First-principles data

crystal & symmetry & method & result \\
\hline
NaCa2Si3O8(OH) & P-1 & DFT-r2SCAN & mean Bader effective charge QB of Na 0.89 e; mean Bader effective charge QB of Ca 1.63 e; mean Bader effective charge QB of H 0.65 e; mean Bader effective charge QB of Si 3.32 e; mean Bader effective charge QB of O -1.64 e \\
VRh3In2 & P4/mmm & DFT-r2SCAN & mean Bader effective charge QB of V 1.21 e; mean Bader effective charge QB of Rh -0.81 e; mean Bader effective charge QB of In 0.62 e \\